Simulation summary

1. Si3Ge (P-4m2) with Ti on 2.08% of the Si sites (7.5×10²⁰ cm⁻³), ordered alloy, periodic array of neutral dopants, site beside 2 Si and 2 Ge, at the undoped r2SCAN lattice, no spin-orbit coupling: HSE06 on r2SCAN geometries (remark: not checked against measurements) energy of the conduction valley at 0.33 of the way from Γ to Z relative to the band edge in the undoped host 0.179 eV, doping-induced change in the energy of the conduction valley at 0.33 of the way along Γ→Z relative to the CBM -0.089 eV